formula; symmetry; theory; result
Na5SbO5; C2/c; r2SCAN with spin–orbit coupling; "spin splitting of the valence band 0.00 meV; spin-splitting coefficient α_VB 0.00 eV Å; spin splitting of the conduction band 0.00 meV; spin-splitting coefficient α_CB 0.00 eV Å"
Ba5Sn2P6 (barium tin phosphide); Pbam; r2SCAN with spin–orbit coupling; "spin splitting of the valence band 0.00 meV; spin-splitting coefficient α_VB 0.00 eV Å; spin splitting of the conduction band 0.00 meV; spin-splitting coefficient α_CB 0.00 eV Å"
C13H15ClN2O4; P-1; r2SCAN with spin–orbit coupling; "spin splitting of the valence band 0.00 meV; spin-splitting coefficient α_VB 0.00 eV Å; spin splitting of the conduction band 0.00 meV; spin-splitting coefficient α_CB 0.00 eV Å"
LaSb3Te6; P2_1/m; r2SCAN with spin–orbit coupling; "spin splitting of the valence band 0.00 meV; spin-splitting coefficient α_VB 0.00 eV Å; spin splitting of the conduction band 0.00 meV; spin-splitting coefficient α_CB 0.00 eV Å"
hemimorphite (Zn4Si2O7(OH)2·H2O); -; r2SCAN with spin–orbit coupling; "spin splitting of the valence band 0.00 meV; spin splitting of the conduction band 0.00 meV"
Nb2SeSBr2; Imm2; r2SCAN with spin–orbit coupling; "spin splitting of the valence band 0.00 meV; spin splitting of the conduction band 6 meV; spin-splitting coefficient α_CB 0.09 eV Å"
Ag2CrO4 (silver chromium oxide); I-42m; r2SCAN with spin–orbit coupling; "spin splitting of the valence band 0.00 meV; spin splitting of the conduction band 0.00 meV"
VAgTeO5; P2_1/c; r2SCAN with spin–orbit coupling; "spin splitting of the valence band 0.00 meV; spin-splitting coefficient α_VB 0.00 eV Å; spin splitting of the conduction band 0.00 meV; spin-splitting coefficient α_CB 0.00 eV Å"